Computed values

Formula, System, Functional, Remark, Initial-state ΔBE(Zn 1s) vs. the Zn mean in the defect-free film [eV]
low-density a-InGaZnO₄ (ρ = 5.53 g/cm³), "Zn atom (neighbours O at 1.92, 1.96, 1.98 and 2.02 Å; nearest metal Zn at 2.95 Å), quenched sample no. 6, free of defects", r²SCAN, not checked against measurements; a learned potential made the glass, 0.25